Calculations on MgB4 (magnesium tetraboride) (Pnma, #62) (ε_biax = +1.2% in the (100) plane) with M06-HF yield a theoretical smallest direct gap of 4.556 eV.
With DFT (r2SCAN), we obtain for the zirconium titanium germanide ZrTiGe (P-62m, #189) a theoretical band gap of 0.00 eV.